Compound & Space group & System & measured & Theory & Remark & Result \\
\hline
FeAl6 & Cmcm & Pt substituting for Fe, 1 in 4 & - & HSE06 & - & DOS within ~0.4 eV of EF 0.267 states/eV per atom \\
dichromium boride (Cr₂B) & I4/mcm, No. 140 & (101) face, slab thickness = 9.8 Å & - & r2SCAN & - & mean nearest-neighbour distance 2.084 angstrom; vertical distance between the film's topmost and bottommost nuclei 8.362 angstrom; shortest interatomic distance 1.938 angstrom \\
Al1 Co1 Ir1 Mn1 & F4̄3m, No. 216 & - & - & PBEsol & - & lowest zone-center optical phonon frequency (negative if imaginary) 192.1 cm^-1 \\
Fe7Ni & P4/mmm & - & - & vdW-DF2 & - & volume 12.3 Å^3/atom \\
Na4GaI5 & C2/m & (100) surface, 13.1 Å film & - & HISS & doubtful: it includes the strain energy of another functional's geometry & specific surface energy 0.27 J/m2 \\
La2 Rh1 Si3 & P6/mmm, No. 191 & neutral interstitial N, 24-atom supercell, elemental reference states & - & PBEsol & - & E_f -0.26 eV \\
CaPd2Ga3 & P6/mmm & neutral Pd vacancy, 36-atom cell & - & r2SCAN & - & DOS within ~0.4 eV of EF 0.411 states/eV per atom \\
Hf2 N2 Se1 & P6₃/mmc, No. 194 & (112̄0) face, slab thickness = 5.4 Å & - & r2SCAN & - & valence band maximum below the vacuum level 6.35 eV \\
wurtzite ZnO & P63mc & - & band gap 3.2 eV (bulk) & HSE06 & - & calculated max. energy gap near EF 2.514 eV; calculated energy separation between the highest filled and lowest empty states 2.514 eV \\
Cd6 S4 Se1 Te1 & R3, No. 146 & In incorporated on the Cd sublattice (next to 3 S and 1 Se), substituted fraction x = 1/12 & - & r2SCAN & doubtful: the moment doesn't fit the electron count, so bands are partly filled on this k-mesh & net magnetic moment of the simulation cell (spin only) 0.778 μB; largest single-site spin moment (m_max) 0.199 μB \\
B1 Hf1 Rh3 & Pm3̄m, No. 221 & neutral B vacancy, 35-atom supercell, elemental reference states & - & SCAN+rVV10 & doubtful: it includes the strain energy of another functional's geometry & E_f 0.08 eV \\
Pb8S5SeTe2 & P2/m & neutral Se-on-Pb antisite (next to 4 S and 2 Te), 32-atom cell, from the pure elements & - & mBEEF & doubtful: it includes the strain energy of another functional's geometry & E_f 1.69 eV \\
In3Al5PAs7 & Pm & neutral Al vacancy (site 2 of 5), 32-atom cell, from the pure elements & - & PET-OMat-S+D3(BJ) (machine-learned potential) & - & E_f 3.59 eV \\
LaRh2Si2 & I4/mmm & - & - & PBEsol & - & volume 17.2 Å^3/atom \\
Mo1 N6 W5 & P3m1, No. 156 & - & - & r2SCAN+SOC & - & DOS within ~0.4 eV of EF 0.634 states/eV per atom \\
Ag1 Pt5 Si1 & P4/mmm, No. 123 & neutral Si vacancy, 28 atoms per supercell & - & r2SCAN & - & average outward relaxation of the first-neighbor shell around the defect -0.084 angstrom; maximum host-atom displacement 0.087 angstrom \\
ordered Cs₀.₇₅Na₀.₂₅Te & Immm, No. 71 & (010) face, slab thickness = 16.1 Å & - & r2SCAN & - & mean nearest-neighbour distance 3.221 angstrom; vertical distance between the film's topmost and bottommost nuclei 15.86 angstrom; shortest interatomic distance 2.757 angstrom \\
Hf2Nb2Zn & I4/mmm & (101) surface, 9.8 Å film & - & r2SCAN & - & mean nearest-neighbour distance 2.786 angstrom; vertical distance between the film's topmost and bottommost nuclei 8.664 angstrom; shortest interatomic distance 2.684 angstrom \\
chalcopyrite silver thiogallate & - & Ni incorporated on the Ag sublattice, substituted fraction x = 1/8 & - & r2SCAN & - & net magnetic moment of the simulation cell (spin only) 1 μB; largest single-site spin moment (m_max) 0.890 μB \\
Co1 Fe1 Ni3 & I4mm, No. 107 & (110) face, slab thickness = 3.5 Å & - & LDA & - & vacuum work function 4.75 eV \\
Au1 Hf2 Rh2 & P4/mbm, No. 127 & (101) face, slab thickness = 10.3 Å & - & optB88-vdW & doubtful: it includes the strain energy of another functional's geometry & specific surface energy 2.00 J/m2 \\
Fe1 Pd1 Rh1 & P4/nmm, No. 129 & (110) face, slab thickness = 3.8 Å & - & PBEsol+SOC & - & specific surface energy 2.37 J/m2 \\
spinel magnesium orthosilicate & - & Bi incorporated on the Mg sublattice, 25% Bi doping & - & SCAN & - & net magnetic moment of the simulation cell (spin only) 1 μB; largest single-site spin moment (m_max) 0.444 μB \\
tin diiodide (SnI₂) & C2/m, No. 12 & - & band gap 2.4 eV & r2SCAN+rVV10 & - & calculated max. energy gap near EF 1.859 eV; calculated energy separation between the highest filled and lowest empty states 1.859 eV \\
S4 Sn1 Te1 & - & neutral Te on the S site (next to 1 Sn and 2 Te) in a sheet, 36 atoms per supercell & - & rev-vdW-DF2 & doubtful & electron affinity (EA) 5.40 eV \\
Al3 In2 Li1 S4 Se4 & P4̄, No. 81 & - & - & HSE06 & - & volume 24.5 Å^3/atom \\
Ga3 Ir1 Ta2 & P6₃/mmc, No. 194 & neutral Ir vacancy, 36 atoms per supercell & - & N12 & doubtful: the average over energy may be far from the value at the Fermi level itself, and can even change the other way & DOS within ~0.4 eV of EF 0.518 states/eV per atom \\
B1 C1 Co4 & Fdd2, No. 43 & - & - & optB88-vdW & doubtful: it includes the strain energy of another functional's geometry & mixing energy relative to Co₂C and Co₂B in the Pnnm structure 28.04 meV per atom \\
Hf1 Se6 Ti1 V1 & Cm, No. 8 & free-standing 2D crystal, 1L nanosheet & - & HISS & - & calculated energy band gap 0.00 eV \\
Ca3 Cu1 Rh1 & Pmmn, No. 59 & (001) face, slab thickness = 19.4 Å & - & rVV10 & doubtful & DOS within ~0.2 eV of EF 0.498 states/eV per atom \\
silver tetracyanoborate (AgBC₄N₄) & P4̄3m, No. 215 & Cl incorporated on the C sublattice, substituted fraction x = 1/12 & - & r2SCAN & - & average nearest-neighbor distance at the doped site 1.623 angstrom; volumetric strain based on volume per atom -0.739 % \\
4H-silicon carbide & - & Se incorporated on the Si sublattice (site 2 of 2), substituted fraction x = 1/16 & undoped SiC (4H, P63mc): band gap 3.3 eV (indirect) & PBEsol & - & calculated max. energy gap near EF 0.760 eV; calculated energy separation between the highest filled and lowest empty states 0.000 eV \\